β-Si3N4(0001) with 6.0 NH2 and 6.0 NH per nm², surface N atom (bonded to 2 H and Si; accepting an H bond from N; level with the surface's top heavy atom; one of 9 alike)
functional: r2SCAN on r2SCAN+rVV10 geometries
ground-state q_Bader(N): -1.62 e
q_Bader(N) with the core hole (hole charge included): -1.42 e